Simulation summary

1. LaRuPbSi (lanthanum ruthenium lead silicide) in P2_1/m, no. 11: PBEsol lowest q = 0 optical phonon frequency ν_opt (minus sign if imaginary) 44.07 cm-1